DFT results

AgHgLi6 (P4/mmm, #123) / r2SCAN (remark: doubtful: it includes the strain energy of another functional's geometry) / ΔH_mix relative to HgLi3 (Fm-3m) and AgLi3 (Fm-3m) 6.066 meV per atom